the reaction Ir(C2H4)Cl2* → IrCl2* + C2H4* on Ir(111) | rev-vdW-DF2 | r(Ir···C) of the scissile bond in the transition structure 2.64 Å | TS imaginary mode frequency with a frozen slab (absolute value) 53 cm⁻¹ | Bader charge on the adsorbate in the transition state (net) -0.34 e | zero-point vibrational energy correction to the forward reaction barrier -0.07 eV